r2SCAN meta-GGA run on a-In–Ga–Zn–O with cation ratio In:Ga:Zn = 1:3:6, Zn atom (bonded to 4 O; 3.49 Å from the defect) at an O vacancy holding one H (charge +1; as H on metal; the missing O was bonded to 1 Ga and 2 Zn; nearest metals Zn at 1.8 Å, Ga at 1.8 Å, Ga at 2.8 Å, Zn at 2.9 Å and Zn at 3.4 Å) (remark: such values missed their lab check; a learned potential made the glass) finished: ⁶⁷Zn NQCC (C_Q) = 24.4 MHz, electric field gradient asymmetry parameter = 0.59
LAK on r2SCAN geometries run on amorphous Ga-Zn-O with Ga:Zn = 1:1, Zn atom (with a share of the trapped electrons; neighbours O at 1.93, 2.01 and 2.05 Å; nearest metal Ga at 2.50 Å; 2.74 Å from the defect) at interstitial H (charge -1; as a hydroxyl; nearest metals Zn at 2.4 Å, Zn at 2.4 Å, Zn at 2.6 Å, Zn at 2.7 Å and Zn at 3.2 Å) (remark: such values missed their lab check; a learned potential made the glass; metals trap two of the electrons; includes a lasting rearrangement of the glass) finished: ⁶⁷Zn NQCC (C_Q) = 16.8 MHz, electric field gradient asymmetry parameter = 0.61
r2SCAN meta-GGA run on amorphous In-Zn-O with In:Zn = 1:3, Zn atom (bonded to 4 O; 2.43 Å from the defect) at an O vacancy holding two H (charge +2; as one H on metal and a hydroxyl; the missing O was bonded to 1 In and 3 Zn; nearest metals In at 1.9 Å, Zn at 2.2 Å, Zn at 2.2 Å, Zn at 2.3 Å and In at 3.3 Å) (remark: such values missed their lab check; a learned potential made the glass) finished: ⁶⁷Zn NQCC (C_Q) = -18.4 MHz, electric field gradient asymmetry parameter = 0.50
r2SCAN meta-GGA run on amorphous InGaZnO4 quenched at 3 K/ps, Zn atom (bonded to 5 O; 3.22 Å from the defect) at an O vacancy (charge 0; the missing O was bonded to 2 In and 1 Ga; nearest metals In at 1.4 Å, In at 2.3 Å, Ga at 2.4 Å, In at 3.1 Å and Zn at 3.2 Å) (remark: such values missed their lab check; a learned potential made the glass) finished: ⁶⁷Zn NQCC (C_Q) = -17.3 MHz, electric field gradient asymmetry parameter = 0.81
HSE06 on r2SCAN geometries run on amorphous In-Ga-Zn oxide (In:Ga:Zn = 1:1:2), Zn atom (bonded to 4 O; 3.67 Å from the defect) at an O vacancy (charge 0; the missing O was bonded to 2 In and 1 Ga; nearest metals Ga at 1.5 Å, In at 1.7 Å, In at 2.2 Å, Ga at 3.3 Å and Ga at 3.5 Å) (remark: such values missed their lab check; a learned potential made the glass) finished: ⁶⁷Zn NQCC (C_Q) = 23.3 MHz
r2SCAN meta-GGA run on amorphous Ga-Zn-O with Ga:Zn = 1:5, Zn atom (bonded to 4 O; 3.00 Å from the defect) at an O vacancy (charge +2; the missing O was bonded to 4 Zn; nearest metals Zn at 2.1 Å, Zn at 2.4 Å, Zn at 2.6 Å, Zn at 3.0 Å and Ga at 3.2 Å) (remark: such values missed their lab check; a learned potential made the glass; includes a lasting rearrangement of the glass; the sign means little, as η is near 1) finished: ⁶⁷Zn NQCC (C_Q) = 23.5 MHz, electric field gradient asymmetry parameter = 0.99
r2SCAN meta-GGA run on amorphous In-Zn-O with In:Zn = 1:2, Zn atom (bonded to 4 O; 3.75 Å from the defect) at an O vacancy holding one H (charge -1; as H on metal; the missing O was bonded to 1 In and 3 Zn; nearest metals Zn at 1.9 Å, Zn at 2.1 Å, In at 2.3 Å, Zn at 2.4 Å and Zn at 2.8 Å) (remark: such values missed their lab check; a learned potential made the glass; it may ionize in a larger cell; metals trap two of the electrons, and in HSE06 such forms are almost never as stable as charge +1) finished: ⁶⁷Zn NQCC (C_Q) = -15.0 MHz, electric field gradient asymmetry parameter = 0.81
LAK on r2SCAN geometries run on amorphous In-Zn-O with In:Zn = 1:5, Zn atom (bonded to 4 O and 1 H; to 5 O without the defect; 1.70 Å from the defect) at an O vacancy holding one H (charge -1; as H on metal; the missing O was bonded to 4 Zn; nearest metals Zn at 1.7 Å, Zn at 1.8 Å, Zn at 1.9 Å, Zn at 2.1 Å and Zn at 3.2 Å) (remark: such values missed their lab check; a learned potential made the glass; it may ionize in a larger cell; metals trap two of the electrons, and in HSE06 such forms are almost never as stable as charge +1) finished: ⁶⁷Zn NQCC (C_Q) = 9.2 MHz
HSE06 on r2SCAN geometries run on a-In–Ga–Zn–O with cation ratio In:Ga:Zn = 1:2:1, Zn atom (bonded to 3 O; to 4 O without the defect; 2.49 Å from the defect) at interstitial H (charge -1; as a hydroxyl; nearest metals Zn at 2.5 Å, Ga at 2.5 Å, Ga at 2.6 Å, Zn at 2.9 Å and Ga at 3.1 Å) (remark: such values missed their lab check; a learned potential made the glass; it may ionize in a larger cell; metals trap two of the electrons, and in HSE06 such forms are almost never as stable as charge +1; includes a lasting rearrangement of the glass) finished: ⁶⁷Zn NQCC (C_Q) = 24.2 MHz
HSE06 on r2SCAN geometries run on a-In–Ga–Zn–O with cation ratio In:Ga:Zn = 2:1:3, Zn atom (neighbours O at 1.96, 2.11, 2.15, 2.18 and 2.18 Å; nearest metal Ga at 2.84 Å; 2.64 Å from the defect) at interstitial H (charge +1; as a hydroxyl; nearest metals Zn at 2.4 Å, Ga at 2.4 Å, In at 2.4 Å, Zn at 2.6 Å and In at 2.7 Å) (remark: such values missed their lab check; a learned potential made the glass; includes a lasting rearrangement of the glass) finished: ⁶⁷Zn NQCC (C_Q) = 24.8 MHz, electric field gradient asymmetry parameter = 0.49
HSE06 on r2SCAN geometries run on amorphous Ga-Zn-O with Ga:Zn = 1:2, Zn atom (bonded to 4 O; 3.25 Å from the defect) at an O vacancy (charge +2; the missing O was bonded to 1 Ga and 2 Zn; nearest metals Zn at 2.4 Å, Ga at 2.4 Å, Zn at 3.0 Å, Zn at 3.2 Å and Zn at 3.5 Å) (remark: such values missed their lab check; a learned potential made the glass) finished: ⁶⁷Zn NQCC (C_Q) = 17.8 MHz
HSE06 on r2SCAN geometries run on a-In–Ga–Zn–O with cation ratio In:Ga:Zn = 5:1:6, Zn atom (bonded to 4 O; 3.59 Å from the defect) at an O vacancy holding one H (charge +1; as H on metal; the missing O was bonded to 2 In and 2 Zn; nearest metals Zn at 1.7 Å, In at 2.0 Å, In at 2.6 Å, Zn at 2.8 Å and Zn at 3.0 Å) (remark: such values missed their lab check; a learned potential made the glass) finished: ⁶⁷Zn NQCC (C_Q) = 17.6 MHz
r2SCAN meta-GGA run on amorphous In-Ga-Zn oxide (In:Ga:Zn = 1:4:1), Zn atom (bonded to 4 O; 3.67 Å from the defect) at an O vacancy holding one H (charge -1; as H on metal; the missing O was bonded to 1 In, 1 Ga and 1 Zn; nearest metals Zn at 2.2 Å, Ga at 2.2 Å, In at 2.5 Å, Ga at 2.8 Å and Zn at 3.1 Å) (remark: such values missed their lab check; a learned potential made the glass; it may ionize in a larger cell; metals trap two of the electrons, and in HSE06 such forms are almost never as stable as charge +1) finished: ⁶⁷Zn NQCC (C_Q) = 23.9 MHz, electric field gradient asymmetry parameter = 0.89
HSE06 on r2SCAN geometries run on a-In–Ga–Zn–O with cation ratio In:Ga:Zn = 1:1:4, Zn atom (bonded to 3 O and 1 H; to 4 O without the defect; 1.83 Å from the defect) at an O vacancy holding one H (charge +1; as H on metal; the missing O was bonded to 1 In, 1 Ga and 2 Zn; nearest metals Ga at 1.8 Å, Zn at 2.0 Å, In at 2.5 Å, Zn at 2.6 Å and Ga at 3.2 Å) (remark: such values missed their lab check; a learned potential made the glass) finished: ⁶⁷Zn NQCC (C_Q) = -24.7 MHz
r2SCAN meta-GGA run on a-In–Ga–Zn–O with cation ratio In:Ga:Zn = 1:3:2, Zn atom (bonded to 3 O and 1 H; to 3 O without the defect; 2.00 Å from the defect) at interstitial H (charge -1; as H on metal; nearest metals Zn at 1.8 Å, In at 2.0 Å, Zn at 2.0 Å, Ga at 3.1 Å and Zn at 3.6 Å) (remark: such values missed their lab check; a learned potential made the glass; usually not the lowest form at this charge; includes a lasting rearrangement of the glass) finished: ⁶⁷Zn NQCC (C_Q) = -42.7 MHz, electric field gradient asymmetry parameter = 0.58
LAK on r2SCAN geometries run on amorphous In-Zn-O with In:Zn = 1:1, Zn atom (bonded to 3 O and 1 H; to 4 O without the defect; 1.98 Å from the defect) at an O vacancy holding one H (charge +1; as H on metal; the missing O was bonded to 1 In and 3 Zn; nearest metals In at 1.8 Å, Zn at 2.1 Å, Zn at 2.3 Å, Zn at 3.1 Å and Zn at 3.3 Å) (remark: such values missed their lab check; a learned potential made the glass; includes a lasting rearrangement of the glass) finished: ⁶⁷Zn NQCC (C_Q) = -37.4 MHz